According to PBE0-D3(BJ) on r²SCAN+rVV10 geometries, one CO2 molecule in a-GeS2 (remark: not checked against measurements; a learned potential made the glass; in some cells a structure isn't fully relaxed) has a ΔE_sol (free gas → lowest-energy site, negative if exothermic, median over 5 cells) of -0.37 eV.